Calculations on a sheet of VHfS2Se2 (+2% uniaxial strain along a shortest lattice vector) with PBEsol yield an electronic DOS in a window of about ±0.2 eV centered on the Fermi energy of 0.514 states/eV per atom, a spin polarization P close to the Fermi level of 81.28 %, a maximum atom-resolved spin moment of 1.077 μB, a strain energy per atom of 2.812 meV per atom and a uniaxial stress as force per unit width (positive for tension) of 1.347 N/m. With PBE, we obtain for monoclinic Ta2VMoP4 (No. 6) (uniaxial strain ε = -1% along [010]) an electronic DOS in a window of about ±0.2 eV centered on the Fermi energy of 0.387 states/eV per atom, a strain energy per atom of 0.983 meV per atom and a stress along the uniaxial loading direction (positive for tension) of -1.985 GPa. With PBE, we obtain for orthorhombic FeCoNi2 (No. 51) (ε_biax = -0.8% in the (001) plane) an electronic DOS in a window of about ±0.2 eV centered on the Fermi energy of 0.688 states/eV per atom, a spin polarization P close to the Fermi level of -50.58 % and a maximum atom-resolved spin moment of 2.711 μB. With PBEsol, we obtain for orthorhombic V4CN3 (No. 47) an electronic DOS in a window of about ±0.2 eV centered on the Fermi energy of 0.737 states/eV per atom.